First-principles data

* a shorted capacitor of wurtzite Al0.67Sc0.33N (0001) between W(110) electrodes, 8 cation planes thick, ordered alloy with zigzag chains of the rarer cation, bcc W strained to fit the film, abrupt single-domain model, with 1 N added for each outermost cation at its top interface, polarized toward the top interface: r2SCAN+rVV10 (remark: not checked against measurements) shift of the top interface's electron barrier from the stoichiometric interface's 0.43 eV
* wurtzite-type AlN(0001) capacitor with Ti-terminated TiN(111) electrodes at zero bias, 8 cation planes thick, rock-salt TiN strained to fit the film, abrupt single-domain model, with 1/3 N added for each outermost cation at its top interface, polarized toward the top interface: PBEsol on r2SCAN+rVV10 geometries (remark: not checked against measurements; sensitive to spin in the reference capacitor) shift of the top interface's electron barrier from the stoichiometric interface's 0.51 eV
* shorted MIM capacitor with a wurtzite Al₀.₆₇Sc₀.₃₃N(0001) dielectric and Pt(111) electrodes, 8 cation planes thick, ordered alloy (minority cations in zigzag chains), epitaxially strained fcc Pt, ideally abrupt interfaces, single polar domain, Ga replacing 100% of the film's outermost cations at the top interface, P down, away from the top interface: PBEsol on r2SCAN+rVV10 geometries (remark: not checked against measurements) shift of the top interface's electron barrier from the stoichiometric interface's -0.22 eV
* a shorted capacitor of polar (Pca21) Hf0.5Zr0.5O2 (001) between RuAl(110) electrodes, 8 cation planes thick, ordered alloy, CsCl-type RuAl strained to fit the film, abrupt single-domain model, polarization counted from cubic fluorite, with 1/2 F added for each outermost cation at its top interface, polarized toward the top interface: TASK on r2SCAN+rVV10 geometries (remark: not checked against measurements) shift of the top interface's electron barrier from the stoichiometric interface's 0.53 eV
* W/o-Hf₀.₅Zr₀.₅O₂/W stack in short circuit ((001)-oriented Pca2_1 film, (110)-oriented metal), 8 cation layers, ordered alloy, bcc W lattice-matched to the film, abrupt monodomain, P measured from cubic fluorite, top interface fully Ta-substituted in its outermost cation plane plus an extra 1/2 O per outermost cation, polarization directed away from the top interface: TASK on r2SCAN+rVV10 geometries (remark: not checked against measurements) shift of the top interface's electron barrier from the stoichiometric interface's 0.53 eV
* ferroelectric Pca2_1 Hf₀.₅Zr₀.₅O₂(001) film sandwiched between Ti-terminated TiN(111) electrodes under short-circuit conditions, 8 cation layers thick, ordered alloy, rock-salt TiN strained to match the film, abrupt interfaces, single domain, polarization referenced to cubic fluorite, 1/2 extra N per outermost cation at the top interface, polarization pointing toward that interface: RPBE on r2SCAN+rVV10 geometries (remark: not checked against measurements; a band edge is near the Fermi level in r2SCAN+rVV10, so carriers may spill into the film; electrons in the film probably pin an interface's barrier; the reference film became distorted at an interface) shift of the top interface's electron barrier from the stoichiometric interface's -0.10 eV
* shorted MIM capacitor with a wurtzite AlN(0001) dielectric and Pt(111) electrodes, 8 cation planes thick, fcc Pt strained to fit the film, abrupt single-domain model, with 1 N removed and 1 O added for each outermost cation at its top interface, polarized toward the top interface: r2SCAN+rVV10 (remark: not checked against measurements; an electrode reconstructed; an electrode reconstructed in the reference capacitor) shift of the top interface's electron barrier from the stoichiometric interface's -2.74 eV
* Mo/o-ZrO₂/Mo stack in short circuit ((001)-oriented Pca2_1 film, (110)-oriented metal), 8 cation planes thick, bcc Mo strained to fit the film, abrupt single-domain model, polarization counted from cubic fluorite, with 1 O added for each outermost cation at its top interface, polarized toward the top interface: PBEsol on r2SCAN+rVV10 geometries (remark: not checked against measurements) shift of the top interface's electron barrier from the stoichiometric interface's 0.03 eV
* ferroelectric Pca2_1 ZrO₂(001) film sandwiched between Ti-terminated TiN(111) electrodes under short-circuit conditions, 8 cation planes thick, rock-salt TiN strained to fit the film, abrupt single-domain model, polarization counted from cubic fluorite, with 1/2 O added for each outermost cation at its top interface, polarized toward the top interface: PBEsol on r2SCAN+rVV10 geometries (remark: not checked against measurements; a band edge is near the Fermi level in r2SCAN+rVV10, so carriers may spill into the film in the reference capacitor; electrons in the film probably pin an interface's barrier in the reference capacitor) shift of the top interface's electron barrier from the stoichiometric interface's 0.05 eV
* Mo/o-Hf₀.₅Zr₀.₅O₂/Mo stack in short circuit ((001)-oriented Pca2_1 film, (110)-oriented metal), t = 8 cation layers, cation-ordered, Mo (bcc) strained to lattice-match the film, abrupt monodomain model, P = 0 for cubic fluorite, upper interface with La on every outermost cation site and 1/2 V_O per site, P down (away from the upper interface): r2SCAN+rVV10 (remark: not checked against measurements) shift of the top interface's electron barrier from the stoichiometric interface's 0.70 eV
* Ru/o-Hf₀.₅Zr₀.₅O₂/Ru stack in short circuit ((111)-oriented Pca2_1 film, (0001)-oriented metal), 6 cation planes thick, ordered alloy, hcp Ru strained to fit the film, abrupt single-domain model, polarization counted from cubic fluorite, with Hf in place of all the outermost cations at its top interface, polarized away from the top interface: PBEsol on r2SCAN+rVV10 geometries (remark: not checked against measurements) shift of the top interface's electron barrier from the stoichiometric interface's -0.07 eV
* shorted Hf₀.₅Zr₀.₅O₂-based FeCAP (Pca21 phase, (111) orientation) with Pt(111) electrodes, 6 cation planes thick, ordered alloy, fcc Pt strained to fit the film, abrupt single-domain model, polarization counted from cubic fluorite, with Ta in place of all the outermost cations and 1/2 O added for each outermost cation at its top interface, polarized toward the top interface: RPBE on r2SCAN+rVV10 geometries (remark: not checked against measurements; an electrode reconstructed; an electrode reconstructed in the reference capacitor) shift of the top interface's electron barrier from the stoichiometric interface's -0.34 eV